First-principles data

rhombohedral Al2N7Sc5 in R-3m, (0001)-plane biaxial strain: +1.5%, cell clamped out of plane by PET-OMAD-S (machine-learned potential) -> strain energy per atom 7.712 meV atom⁻¹, ⟨σ_∥⟩ (tension positive) 7.606 GPa
tetragonal AuCs5I4 in I4/mmm by r2SCAN -> calculated minimum direct band gap 3.219 eV
tetragonal BiKLi2S4 in I-42m by r2SCAN -> harmonic mean of the directional hole effective masses 3.170 m_e
monoclinic AlMo in Cm by LDA (remark: doubtful: it includes the strain energy of another functional's geometry) -> formation energy from the elements -0.14 eV/atom
ZrO2 in C2/m, on the lattice of SnO2 by PBEsol (remark: without LO-TO splitting) -> top zone-centre optical mode 783 cm⁻¹; vs observed: unstrained ZrO2 (monoclinic, P21/c): highest zone-centre phonon = 757 cm⁻¹ (highest Raman-active mode, Raman spectroscopy)
orthorhombic BiGa2O8Sb in Cmmm by MACE-MPA-0 (machine-learned potential) (remark: without LO-TO splitting) -> top zone-centre optical mode 692 cm⁻¹
cubic Li3S4Sb in P-43m, biaxially strained by +0.5% in the (001) plane by PBEsol (remark: without LO-TO splitting) -> top zone-centre optical mode 398 cm⁻¹
cubic IrMnTaTl in F-43m by PBEsol -> density of states within about 0.4 eV of the Fermi energy 0.666 states/eV per atom, highest zone-center phonon frequency of the computed cell 229.4 cm⁻¹
hexagonal PdSiTi in P-62m by r2SCAN+rVV10 -> volume 14.6 Å³/atom
hexagonal AsGeLa2Ni2 in P-6m2 by HSEsol -> density of states within about 0.2 eV of the Fermi energy 0.373 states/eV per atom
rock-salt InAs in Fm-3m, -3% uniaxial strain along [110] by optB88-vdW (remark: doubtful) -> strain energy per atom 4.380 meV atom⁻¹
tetragonal Co2NbSi2 in I4/mmm, biaxially strained by +1.6% in the (100) plane by r2SCAN -> density of states within about 0.2 eV of the Fermi energy 0.456 states/eV per atom, strain energy per atom 7.793 meV atom⁻¹, ⟨σ_∥⟩ (tension positive) 6.055 GPa